Calculated properties

| crystal | space group | method | cell efficiency in sunlight [%] | fill factor in sunlight [%] | short-circuit current per watt in sunlight [mA/W] | open-circuit voltage in sunlight [V] |
|---|---|---|---|---|---|---|
| Ga27As25N2 | P1 | a photovoltaic cell's simulation (drift-diffusion, with HSE06's gap and AMSET on r²SCAN's bands) | 7.4 | 58 | 488 | 0.26 |